compound & symmetry & system & theory & remark & result \\
\hline
PtAu$_{5}$Sn$_{6}$Sb$_{6}$ & R3 & near pair & r²SCAN & doubtful: the reference from which the result counts may be unsound & pairwise interaction energy ΔE$_{int}$ (positive = repulsive) 0.085 eV \\
arsenic dioxide & Pnma & sheet, 1L nanosheet & HSE06+D3 & - & calculated minimum vertical band gap 5.557 eV \\
LaGaSe$_{2}$ (110) & Pmc2$_{1}$ & 10.2 Å slab & r²SCAN & - & surface energy σ 0.69 J/m² \\
magnesium boron nitride (110) & P4/mmm & 10.9 Å slab & r²SCAN & - & ionization energy 3.78 eV \\
A15 Mo3Al & Pm-3n & - & HSE & - & density of electronic states g(E) within roughly 0.4 eV on either side of the Fermi level 0.367 states/eV per atom \\
MgRuIn$_{2}$ & Cmcm & Ag substitutional on Ru ($\mathrm{Ag_{Ru}}$), site fraction 1/6 & r²SCAN & - & energy of substitution 0.06 eV \\
Ta$_{10}$Nb$_{3}$ (010) & P$\bar{1}$ & 16.2 Å slab & PET-OMat-S (machine-learned potential) & - & surface energy σ 2.51 J/m² \\
LaMn2SiN & Cmcm & (100) surface, 7.6 Å film & r²SCAN & not the ground state & net magnetization 0.89 μB/atom \\
BeHg$_{3}$S$_{4}$ & Cm & neutral interstitial H ($\mathrm{H_{i}}$), 32-atom supercell & HSE & - & calculated widest gap in the density of states around E$_{F}$ 1.106 eV; calculated occupied-unoccupied gap 0.000 eV \\
BaMgO$_{2}$ (001) & Pnma & 12.0 Å slab & HISS+SOC & - & ionization energy 6.24 eV \\
Sr$_{3}$AuIn$_{3}$Ge$_{2}$ (10$\bar{1}$0) & P$\bar{6}$2m & 13.0 Å slab & GGA-PBEsol & - & workfunction 2.86 eV \\
Y$_{6}$AlTe$_{2}$ & P$\bar{6}$2m & neutral Te interstitial ($\mathrm{Te_{i}}$), 27-atom cell, μ$_{i}$ = μ$_{i}$(pure element) & r²SCAN+SOC & doubtful: it includes the strain energy of another functional's geometry & formation energy E$_{f}$ -0.34 eV \\
Al$_{4}$Ti$_{3}$C$_{6}$ & R$\bar{3}$m & neutral Al antisite on the Ti site ($\mathrm{Al_{Ti}}$) (site 1 of 2), 52-atom cell, μ$_{i}$ = μ$_{i}$(pure element) & GGA-PBEsol & - & formation energy E$_{f}$ 3.29 eV \\
Sr2IrO3 & - & (100) film, about 7 Å thick (on the ordered crystal's own axes), with Co for the outermost Ir & HSE & - & net magnetization 0.29 μB/atom \\
Ge$_{7}$Si$_{2}$C$_{3}$ & Cm & neutral Si antisite on the Ge site ($\mathrm{Si_{Ge}}$) (site 4 of 7), 36-atom cell, μ$_{i}$ = μ$_{i}$(pure element) & r²SCAN & - & formation energy E$_{f}$ -0.56 eV \\
InGa$_{5}$P$_{4}$As$_{2}$ & C222 & Zn substitutional on Ga ($\mathrm{Zn_{Ga}}$) (site 1 of 3), site fraction 1/10 & vdW-DF2 & doubtful: it includes the strain energy of another functional's geometry & energy of substitution 0.31 eV \\
MgMnVP$_{2}$O$_{8}$F$_{2}$ & P$\bar{1}$ & - & r²SCAN & - & max. atomic spin moment m$_{s}$ 3.813 μ_B \\
LaCo2As2 & I4/mmm & (101) surface, 11.2 Å film & GGA-PBEsol & - & avg. NN distance r$_{NN}$ 2.415 Å; film thickness t from the outermost nuclear positions 10.30 Å; smallest interatomic separation 2.211 Å \\
TaMoN & P4/nmm & In substitutional on Mo ($\mathrm{In_{Mo}}$), site fraction 1/8 & GGA-PBEsol & - & energy of substitution 2.60 eV \\
Ag$_{2}$CdSnSe$_{4}$ & Pm & Cl substitutional on Se ($\mathrm{Cl_{Se}}$) (site 1 of 4), x_Cl = 12.5% & DFT-LDA & - & calculated occupied-unoccupied gap 0.000 eV \\
Y$_{2}$GaGe$_{2}$ & C2/m & - & DFT-LDA & - & density of electronic states g(E) within roughly 0.4 eV on either side of the Fermi level 0.472 states/eV per atom \\
BaSb2B2O7 & R32 & Al substituting for B, 1 in 6 & r²SCAN+D3(BJ)-ATM & doubtful: the cell isn't fully relaxed & energy of substitution -1.59 eV \\
V$_{2}$Pd & P4/nmm & - & vdW-DF-cx & - & density of electronic states g(E) within roughly 0.4 eV on either side of the Fermi level 0.959 states/eV per atom \\
Sc$_{2}$HfSiO$_{7}$ & Cm & neutral missing Hf atom ($\mathrm{v_{Hf}}$), 44-atom cell, μ$_{i}$ = μ$_{i}$(pure element) & GGA-PBEsol & - & formation energy E$_{f}$ 16.89 eV \\